DFT results

WNF in Cm by r²SCAN → mean atomic volume 12 A^3/atom
MgSc$_2$WTe$_6$ in P-1 by r²SCAN+rVV10 → mean atomic volume 29 A^3/atom
Ni$_2$Pd$_7$Te in C2/m by GGA-PBEsol → mean atomic volume 14 A^3/atom
CaLa$_3$Mg$_5$ in P-6m2 by r²SCAN → mean atomic volume 30 A^3/atom